First-principles data

optB86b-vdW run on GeSi2 (C2/m), +3.6% uniaxial strain along [100] finished: strain-induced change in total energy = 12.94 meV/atom, axial stress under uniaxial loading (tensile positive) = 5.365 GPa
EAM (force field) run on WMo2 (Fmmm), (001) plane strained biaxially by +1.5%, remaining dimensions unchanged finished: strain-induced change in total energy = 13.83 meV/atom, avg. in-plane stress (+ = tension) = 9.019 GPa
PBE+D3(BJ) run on TaMoS4 (C2/m), uniaxial strain ε = -1.5% along [010] finished: strain-induced change in total energy = 2.654 meV/atom, axial stress under uniaxial loading (tensile positive) = -3.058 GPa
DFT (PBEsol) run on AgIn2Sn2 (I4/mmm), uniaxial ε_[110] = +2%, ε⊥ = 0 (remark: doubtful) finished: strain-induced change in total energy = 2.251 meV/atom